Simulation summary

compound & space group & system & theory & result \\
\hline
Mg5TiIr6 & Immm & - & DFT (r2SCAN) & shortest Ti–Ir distance 2.62 Å; shortest Mg–Ir distance 2.65 Å \\
Tl$_{2}$SiSe$_{2}$S & C2/m & - & r²SCAN+rVV10 & pressure derivative of the band gap -109 meV/GPa; computed slope of E$_{g}$ versus the natural logarithm of volume 2.49 eV; computed derivative of the smallest direct gap with respect to ln V 2.45 eV; incompressibility K 22.9 GPa \\
La$_{8}$Ir$_{5}$Pt intermetallic & I$\bar{4}$ & Ir-193 Mossbauer data & DFT (r2SCAN) & mean IS (vs. metallic Ir) 2.92 mm/s \\
UO$_{2}$(H$_{2}$PO$_{2}$)$_{2}$·H$_{2}$O & P2$_{1}$/c & - & r²SCAN+rVV10 shifted to the HSE06 gap & refractive index (589 nm, 16° from c) 1.65; refractive index along the b axis at 589 nm 1.72; index of refraction at 50° to the a-axis for a wavelength of 589 nm 1.75 \\